DFT results

compound & symmetry & system & functional & remark & result & experiment \\
\hline
La3Sb2Te & P-3m1, no. 164 & - & HSE06 & - & mean atomic volume 34.5 Å³ per atom & - \\
B1 indium(III) nitride & - & (110) biaxial strain, ε = -0.8% & SOGGA & doubtful: the gap is so narrow that the bands may be crossed or inverted & calculated band gap 0.10 eV & unstrained InN (P63mc): band gap 0.7 eV (300 K, direct) \\
scheelite-type barium tungsten oxide & I41/a, no. 88 & - & LDA & - & calculated band gap 4.56 eV & - \\
KBaHgSb & F-43m, no. 216 & - & MS2 & - & mean atomic volume 35.5 Å³ per atom & - \\
Rh3Zn2Sb & P-3m1 & - & HSE06 & - & mean atomic volume 14.4 Å³ per atom & - \\
Y2Ni2GeSi & P-6m2, no. 187 & in the unit cell of La2Ni2GeSi & PBEsol & - & average nearest-neighbor distance 2.605 angstrom; average distance from the Y site to its 12 nearest neighbors 3.165 angstrom & - \\
YCuZn4 & R3m, no. 160 & - & PBEsol & without LO-TO splitting & top zone-centre optical mode 262 1/cm & - \\
SnGe2N4 & Imma, no. 74 & (010) biaxial strain, ε = +0.5% & PET-OMat-S (machine-learned potential) & - & κ_l,avg (300 K) 19.79 W/mK; κ_l,avg (300 K, no isotope scattering) 20.66 W/mK & - \\